1. Ga-Zn-O in the amorphous phase (Ga:Zn at. ratio 1:1), Zn atom (with a share of the trapped electrons; neighbours O at 1.94, 2.01 and 2.16 Å; nearest metal Ga at 2.53 Å; 1.73 Å from the defect) at an O vacancy with one H 2.5 Å away (charge -1; as H on metal; the missing O was bonded to 1 Ga and 2 Zn; the metals nearest to the vacant site are Ga at 1.6 Å, Zn at 1.7 Å, Zn at 2.2 Å, Ga at 2.9 Å and Ga at 3.3 Å): HSE06 on r²SCAN geometries (remark: such values missed their lab check; a learned potential made the glass; metals trap two of the electrons; the sign means little, as η is near 1) QCC C_Q for Zn-67 24.0 MHz, ηQ 0.93
2. amorphous Ga-Zn oxide (Ga:Zn = 1:5), Zn atom (bonded to 4 O and 1 H; to 4 O without the defect; 1.78 Å from the defect) at an O vacancy holding one H (charge +1; as H on metal; the missing O was bonded to 1 Ga and 3 Zn; nearest metals Zn at 1.9 Å, Ga at 2.0 Å, Zn at 2.0 Å, Zn at 2.4 Å and Zn at 3.1 Å): LAK on r²SCAN geometries (remark: such values missed their lab check; a learned potential made the glass) QCC C_Q for Zn-67 21.4 MHz
3. amorphous InGaZnO_x (In/Ga/Zn molar ratio 1/3/6), Zn atom (bonded to 5 O at 1.93 to 2.45 Å), defect-free, melt-quenched sample 8: HSE06 on r²SCAN geometries (remark: such values missed their lab check; a learned potential made the glass) QCC C_Q for Zn-67 23.0 MHz
4. In-Zn-O in the amorphous phase (In:Zn at. ratio 1:3), Zn atom (bonded to 4 O at 1.89 to 2.08 Å) (the higher in coupling of 2 such), defect-free, melt-quenched sample 6: HSE06 on r²SCAN geometries (remark: such values missed their lab check; a learned potential made the glass; the sign means little, as η is near 1) QCC C_Q for Zn-67 -19.0 MHz
5. In-Zn-O in the amorphous phase (In:Zn at. ratio 1:2), Zn atom (bonded to 5 O; 2.42 Å from the defect) at interstitial H (charge -1; as a hydroxyl; nearest metals Zn at 2.4 Å, Zn at 2.4 Å, Zn at 2.4 Å, Zn at 2.4 Å and In at 2.5 Å): LAK on r²SCAN geometries (remark: such values missed their lab check; a learned potential made the glass; it may ionize in a larger cell; metals trap two of the electrons, and in HSE06 such forms are almost never as stable as charge +1) QCC C_Q for Zn-67 -11.2 MHz
6. Ga-Zn-O in the amorphous phase (Ga:Zn at. ratio 1:2), Zn atom (bonded to 4 O; 2.59 Å from the defect) at interstitial H (charge +1; as a hydroxyl; nearest metals Zn at 2.4 Å, Zn at 2.5 Å, Zn at 2.6 Å, Zn at 3.2 Å and Zn at 3.2 Å): DFT-r2SCAN (remark: such values missed their lab check; a learned potential made the glass) QCC C_Q for Zn-67 24.3 MHz, ηQ 0.41